Simulation summary

1. a 4-atom Mo cluster on α-cristobalite SiO2(101) with 2.4 OSiMe3 and 2.4 OH per nm², lowest form found, unreacted with the surface: HSE06+D3(BJ)//r2SCAN+rVV10 (remark: the same calculation in r2SCAN+rVV10 missed its lab check; may include a change of the surface itself; an atom lies within the surface; rests on an intact structure that is metastable against reacting with the surface) binding energy per atom against free atoms (positive if bound) 2.30 eV, energy to split into adsorbed clusters of 2 and 2 atoms 2.14 eV
2. wurtzite Al₀.₇₅Sc₀.₂₅N:Si with 6.25% cation-site substitution and 2.08% of cation sites vacant for charge compensation, (0001) thin film under -1% biaxial strain, one quasirandom Al₃₂Sc₁₂Si₃N₄₈ supercell: r2SCAN+rVV10 density 3.385 g/cm³, effective polar phonon frequency (perpendicular to c) 627 cm-1, effective polar phonon frequency (along c) 526 cm-1
3. amorphous In-Ga-Zn-O (In:Ga:Zn = 3:1:2), O atom (bonded to 1 In, 1 Ga and 1 Zn; 3.83 Å from the defect) at an O vacancy holding one H (charge -1; as H on metal; the missing O was bonded to 3 In and 1 Zn; nearest metals Zn at 1.7 Å, In at 2.1 Å, In at 2.4 Å, In at 2.5 Å and In at 3.5 Å): HSE06 on r2SCAN geometries (remark: such values missed their lab check; a learned potential made the glass; it may ionize in a larger cell; metals trap two of the electrons, and in HSE06 such forms are almost never as stable as charge +1; the sign means little, as η is near 1) quadrupole coupling C_Q of ¹⁷O 5.17 MHz
4. gaseous AlFBr, name: bromofluoroaluminium: ωB97X-D3(BJ) zero-point energy 0.088 eV